{"compound": "amorphous phosphosilicate with a 1:8 phosphorus-to-silicon atom ratio (represented by Si32P4O74)", "system": "reaction Si-O + H2 → Si-H + H-O of one molecule with one Si-O bond, at one typical 1.62 Å bond of the attacked SiO4 unit, leaving O shared by 2 Si with a bond angle of 137°, transition-state values", "method": "r²SCAN+rVV10", "remark": "the glass is a bond-switching model", "imaginary vibrational frequency with the remaining glass atoms frozen [cm-1]": 1100, "distance between the attacked Si and the leaving O [Å]": 1.92, "distance of the molecule's attacking hydrogen atom from the attacked silicon atom [Å]": 1.63, "distance d(H–H) between the molecule's attacking atom and the atom being transferred [Å]": 1.03, "distance between the leaving O and the transferred H [Å]": 1.19}